Computed values

GFN1-xTB (tight binding) run on YIn4N5 [I4/m], +1.5% (001) biaxial strain finished: elastic strain energy = 11.68 meV/atom, mean biaxial stress (tension positive) = 24.14 GPa
MACE-MPA-0 (machine-learned potential) run on ZrTiV2N4 [P2/m], -2.4% biaxial strain in the (001) plane finished: elastic strain energy = 12.95 meV/atom, mean biaxial stress (tension positive) = -9.178 GPa
DFT (PBE) run on Li2FeCoP2 [P-4m2], +1% biaxial strain in the (001) plane finished: elastic strain energy = 1.744 meV/atom, mean biaxial stress (tension positive) = 2.311 GPa
r2SCAN meta-GGA run on Si3GeSn2 [Imm2], (001) biaxial strain, ε_∥ = +2%, ε_⊥ = 0 finished: elastic strain energy = 9.316 meV/atom, mean biaxial stress (tension positive) = 2.948 GPa
PET-OMat-S (machine-learned potential) run on orthorhombic Cu3Ge, +1.2% shear deformation between [001] and [100] finished: elastic strain energy = 0.249 meV/atom, shear component of the stress tensor = 0.531 GPa
PET-MAD-S 1.6 (machine-learned potential) run on FeSi-type RhSn, -1% axial strain in the [110] direction finished: elastic strain energy = 0.768 meV/atom, σ (uniaxial, tension positive) = -1.483 GPa
DFT (PBEsol) run on Si3Ge3N8 [Pm], +2.25% biaxial strain in the (010) plane (remark: doubtful) finished: elastic strain energy = 15.89 meV/atom
MACE-MPA-0 (machine-learned potential) run on Pt2Ni2SiGe3 [Pm], +1% uniaxial strain along [001] finished: elastic strain energy = 0.435 meV/atom, σ (uniaxial, tension positive) = 0.924 GPa
PET-OMat-S (machine-learned potential) run on TiMoN2 [P-6], +1.5% (0001) biaxial strain finished: elastic strain energy = 8.134 meV/atom, mean biaxial stress (tension positive) = 8.051 GPa
PET-MAD-S 1.6 (machine-learned potential) run on In4AsN3 [P-43m], +2.25% axial strain in the [111] direction finished: elastic strain energy = 4.239 meV/atom, σ (uniaxial, tension positive) = 3.308 GPa
DFT (PBEsol) run on MgCd4Se5 [I-4m2], -1% uniaxial strain along [110] finished: elastic strain energy = 0.240 meV/atom, σ (uniaxial, tension positive) = -0.243 GPa
PET-MAD-S 1.6 (machine-learned potential) run on In2GaTe2Se [Immm], +1.5% uniaxial strain along [010] finished: elastic strain energy = 1.251 meV/atom, σ (uniaxial, tension positive) = 0.993 GPa
GFN1-xTB (tight binding) run on ordered W0.5Mo0.5SSe, freestanding sheet, biaxial strain ε_∥ = -0.8% finished: elastic strain energy = 1.399 meV/atom, average in-plane stress (tensile positive) = -0.934 N/m
MACE-MPA-0 (machine-learned potential) run on beta-Si3N4, -0.8% (0001) biaxial strain finished: elastic strain energy = 2.266 meV/atom, mean biaxial stress (tension positive) = -4.324 GPa
r2SCAN meta-GGA run on Laves phase KBi2, +2.4% (001) biaxial strain (remark: doubtful: the k-mesh, or the interpolation on it, may be too coarse) finished: elastic strain energy = 0.163 meV/atom, mean biaxial stress (tension positive) = 0.454 GPa
PET-OMAD-S (machine-learned potential) run on ordered In0.5Al0.5N [P3m1], -1% (0001) biaxial strain finished: elastic strain energy = 2.442 meV/atom, mean biaxial stress (tension positive) = -3.077 GPa
PBE+D3(BJ) run on GeSSe [P3m1], +1% axial strain in the [1-100] direction finished: elastic strain energy = 0.787 meV/atom, σ (uniaxial, tension positive) = 1.207 GPa
DFT (PBEsol) run on alpha-TeO2 [P41212], -1.2% uniaxial strain along [110] finished: elastic strain energy = 1.000 meV/atom, σ (uniaxial, tension positive) = -1.499 GPa
PET-OMat-S+D3(BJ) (machine-learned potential) run on CdMnZnS3 [Imm2], -1.5% biaxial strain in the (001) plane finished: elastic strain energy = 1.637 meV/atom, mean biaxial stress (tension positive) = -0.823 GPa
DFT (PBEsol) run on SiO2 [P6222], +0.5% biaxial strain in the (0001) plane finished: elastic strain energy = 0.284 meV/atom, mean biaxial stress (tension positive) = 0.707 GPa
rigid-ion Morse (force field) run on ordered Ba0.5Ca0.5TiO3 [P4/mmm], +0.5% axial strain in the [110] direction finished: elastic strain energy = 0.241 meV/atom, σ (uniaxial, tension positive) = 1.266 GPa
PET-OMAD-S (machine-learned potential) run on ordered Sn0.25Si0.25Ge0.5 [R3m], +1% (0001) biaxial strain finished: elastic strain energy = 1.709 meV/atom, mean biaxial stress (tension positive) = 1.148 GPa
SevenNet-0 (machine-learned potential) run on Ni3Sn2Bi2 [Cm], +2% uniaxial strain along [100], other dimensions held finished: elastic strain energy = 2.489 meV/atom, σ (uniaxial, tension positive) = 1.918 GPa
PET-OMAD-S (machine-learned potential) run on Ag3VO4 [P-1], +3% biaxial strain in the (001) plane finished: elastic strain energy = 4.242 meV/atom, mean biaxial stress (tension positive) = 1.598 GPa